Calculated properties

Compound, Symmetry, Case, Functional, Result
ordered Mo0.25W0.75, Immm, +1% equibiaxial strain in (010), PET-OMat-S (machine-learned potential), "energy relative to the unstrained cell 4.655 meV/atom; mean in-plane stress, positive in tension 4.621 GPa"
ordered MgTe0.25Se0.75, Pm-3m, -, evGW0@r²SCAN, theoretical band gap 2.60 eV
ordered In0.875Al0.125P, F-43m, -, TASK, hole mass (harmonic mean over directions) 0.251 m_e
Al3Cu2, I4/mmm, pressure: 4 GPa, MS-PBEl, density of states within about 0.2 eV of the Fermi level 0.332 states/eV per atom